First-principles data

| compound | space group | system | theory | remark | Fermi contact contribution to the ⁵¹V hyperfine coupling [MHz] | ⁵¹V anisotropic hyperfine coupling constant b (A∥ = A_iso + 2b) [MHz] |
|---|---|---|---|---|---|---|
| bixbyite In2O3 | Ia-3 | vanadium (V, which isn't a vacancy) on In's site, charge +1, spin 1/2, on the In site with 6 O at a mean 2.19 Å, about C2 symmetry, nucleus: V with 6 O at 1.88 to 2.19 Å, part of the defect and with the most spin | r2SCAN on HSE06 geometries | transition-metal guests' couplings missed their lab check; the orbital term is left out, and may be large | -98.0 | -98.5 |